Computed values

Ba3CaAu (R-3m), La_Ca, 1 in 7; r²SCAN (remark: doubtful: two programs disagree under PBEsol); DOS within ~0.4 eV of EF: 1.364 states/eV per atom
CoSi4 (P3121); N12; DOS within ~0.4 eV of EF: 0.261 states/eV per atom